Calculated properties

## C5 Ti8 in R-3m
r2SCAN results
net magnetic moment μ: 0.0 Bohr magnetons per atom

## Ge1 Na1 S1 in P-3m1
r²SCAN+rVV10 results
net magnetic moment μ: 0.0 Bohr magnetons per atom